amorphous In-Zn-O with In:Zn = 1:2, In atom (bonded to 5 O; 3.41 Å from the defect) at interstitial H (charge -1; as H on metal; nearest metals Zn at 1.6 Å, In at 1.8 Å, Zn at 2.3 Å, Zn at 3.3 Å and In at 3.4 Å)
functional: LAK on r2SCAN geometries
remark: such values missed their lab check, which had only other elements; a learned potential made the glass; usually not the lowest form at this charge; the sign means little, as η is near 1
C_Q(¹¹⁵In): -219 MHz

amorphous In2O3, In atom (bonded to 6 O at 2.14 to 2.29 Å), defect-free, quenched sample 7
functional: r2SCAN with semicore states
remark: such values missed their lab check, which had only other elements; a learned potential made the glass
C_Q(¹¹⁵In): 206 MHz

amorphous In-Zn-O with In:Zn = 5:1, In atom (bonded to 5 O; 3.85 Å from the defect) at interstitial H (charge -1; as H on metal; nearest metals In at 1.7 Å, In at 1.8 Å, In at 2.7 Å, Zn at 3.4 Å and Zn at 3.6 Å)
functional: r2SCAN meta-GGA
remark: such values missed their lab check, which had only other elements; a learned potential made the glass; usually not the lowest form at this charge
C_Q(¹¹⁵In): -181 MHz
quadrupolar asymmetry: 0.37

amorphous In-Ga-Zn oxide (In:Ga:Zn = 4:1:1), In atom (bonded to 5 O; 2.63 Å from the defect) at interstitial H (charge -1; as a hydroxyl; nearest metals Zn at 2.3 Å, In at 2.6 Å, In at 2.6 Å, Zn at 2.9 Å and In at 3.0 Å)
functional: HSE06 on r2SCAN geometries
remark: such values missed their lab check, which had only other elements; a learned potential made the glass; it may ionize in a larger cell; metals trap two of the electrons, and in HSE06 such forms are almost never as stable as charge +1
C_Q(¹¹⁵In): 360 MHz

amorphous In-Ga oxide (In:Ga = 2:1), In atom (bonded to 5 O and 1 H; to 5 O without the defect; 2.29 Å from the defect) at interstitial H (charge -1; as H on metal; nearest metals In at 1.9 Å, In at 2.3 Å, Ga at 3.0 Å, Ga at 3.1 Å and In at 3.2 Å)
functional: r2SCAN meta-GGA
remark: such values missed their lab check, which had only other elements; a learned potential made the glass; usually not the lowest form at this charge
C_Q(¹¹⁵In): -337 MHz
quadrupolar asymmetry: 0.70

amorphous In-Zn-O with In:Zn = 2:1, In atom (with a share of the trapped electrons; neighbours O at 2.21, 2.22, 2.25 and 2.36 Å; nearest metal Zn at 2.72 Å; 1.84 Å from the defect) at an O vacancy with one H 3.8 Å away (charge -1; as H on metal; the missing O was bonded to 3 In and 1 Zn; the metals nearest to the vacant site are Zn at 1.8 Å, In at 1.8 Å, In at 2.2 Å, Zn at 2.9 Å and In at 3.2 Å)
functional: LAK on r2SCAN geometries
remark: such values missed their lab check, which had only other elements; a learned potential made the glass; it may ionize in a larger cell; metals trap two of the electrons, and in HSE06 such forms are almost never as stable as charge +1
C_Q(¹¹⁵In): -329 MHz
quadrupolar asymmetry: 0.81

amorphous In-Ga-O with In:Ga = 3:1, In atom (bonded to 6 O; 3.87 Å from the defect) at an O vacancy holding two H (charge 0; as two H on metals; the missing O was bonded to 3 In and 1 Ga; nearest metals Ga at 2.1 Å, In at 2.2 Å, In at 2.2 Å, In at 2.3 Å and In at 3.6 Å)
functional: HSE06 on r2SCAN geometries
remark: such values missed their lab check, which had only other elements; a learned potential made the glass
C_Q(¹¹⁵In): 93 MHz

amorphous In-Ga-Zn-O (In:Ga:Zn = 2:3:1), In atom (bonded to 6 O at 2.05 to 2.30 Å), defect-free, quenched sample 4
functional: LAK on r2SCAN geometries
remark: such values missed their lab check, which had only other elements; a learned potential made the glass; the sign means little, as η is near 1
C_Q(¹¹⁵In): -213 MHz

amorphous In-Ga oxide (In:Ga = 1:1), In atom (bonded to 4 O; to 5 O without the defect; 2.44 Å from the defect) at an O vacancy holding one H (charge +1; as H on metal; the missing O was bonded to 1 In and 2 Ga; nearest metals Ga at 1.9 Å, Ga at 1.9 Å, In at 2.4 Å, In at 3.4 Å and Ga at 3.5 Å)
functional: LAK on r2SCAN geometries
remark: such values missed their lab check, which had only other elements; a learned potential made the glass
C_Q(¹¹⁵In): -258 MHz

amorphous In-Ga-Zn-O (In:Ga:Zn = 3:2:1), In atom (bonded to 6 O; 3.51 Å from the defect) at an O vacancy holding one H (charge +1; as H on metal; the missing O was bonded to 1 Ga and 3 Zn; nearest metals Ga at 1.8 Å, Zn at 2.1 Å, Zn at 2.4 Å, Zn at 2.5 Å and In at 3.2 Å)
functional: r2SCAN meta-GGA
remark: such values missed their lab check, which had only other elements; a learned potential made the glass
C_Q(¹¹⁵In): 182 MHz
quadrupolar asymmetry: 0.51

amorphous In-Ga-Zn-O (In:Ga:Zn = 10:1:1), In atom (bonded to 5 O; 3.78 Å from the defect) at an O vacancy (charge +2; the missing O was bonded to 4 In; nearest metals In at 2.2 Å, In at 2.4 Å, In at 2.7 Å, In at 2.8 Å and In at 3.5 Å)
functional: HSE06 on r2SCAN geometries
remark: such values missed their lab check, which had only other elements; a learned potential made the glass
C_Q(¹¹⁵In): 204 MHz

amorphous In-Ga-Zn oxide (In:Ga:Zn = 5:1:6), In atom (bonded to 5 O; 3.91 Å from the defect) at an O vacancy holding one H (charge -1; as H on metal; the missing O was bonded to 2 In and 2 Zn; nearest metals Zn at 2.0 Å, In at 2.0 Å, Zn at 2.2 Å, In at 2.4 Å and Zn at 3.1 Å)
functional: HSE06 on r2SCAN geometries
remark: such values missed their lab check, which had only other elements; a learned potential made the glass; it may ionize in a larger cell; metals trap two of the electrons, and in HSE06 such forms are almost never as stable as charge +1
C_Q(¹¹⁵In): -129 MHz

amorphous In-Ga-Zn-O (In:Ga:Zn = 2:1:2), In atom (bonded to 5 O; 3.33 Å from the defect) at an O vacancy (charge +2; the missing O was bonded to 2 In, 1 Ga and 1 Zn; nearest metals Zn at 2.0 Å, Ga at 2.5 Å, In at 2.6 Å, In at 2.7 Å and Ga at 2.8 Å)
functional: HSE06 on r2SCAN geometries
remark: such values missed their lab check, which had only other elements; a learned potential made the glass
C_Q(¹¹⁵In): 139 MHz